## stannic sulfide, 2D slab
DFT-PBEsol results
calculated min. direct gap: 1.786 eV

## Ba2CrNbO6 (space group Fm-3m, No. 225), +1.6% [111] uniaxial strain
DFT-PBEsol results
remark: not the ground state
cell volume per atom: 13 Å³ per atom

## SbAs3Se6 (space group P21/m, No. 11), ε = +1.6% along [100], all other strain components zero
HSE06+D3 results
average nearest-neighbor distance: 2.494 angstrom
shortest bond length from Sb to its first coordination sphere: 2.644 angstrom
longest Sb–X distance (X = first-shell neighbor): 2.651 angstrom

## Cu2ZnSiTe4 (space group Aem2, No. 39)
MACE-MPA-0 (machine-learned potential) results
formation energy per atom: -0.1 eV per atom

## TiNiZn5 (space group P4/mmm), +2.4% biaxial strain in the (001) plane, other dimensions held
DFT-PBEsol results
DOS within ~0.2 eV of EF: 0.464 states/eV per atom
avg. in-plane stress (+ = tension): 4.978 GPa

## GdCuO2 (space group R-3m, No. 166)
DFT-r2SCAN results
formation energy per atom: -2.5 eV per atom

## Ba2UCrO6 (space group Fm-3m)
TPSSh results
calculated bandgap energy: 2.7 eV

## C3H6NSb (space group C2/c, No. 15), external pressure of 4 GPa
BEEF-vdW results
calculated min. direct gap: 3.352 eV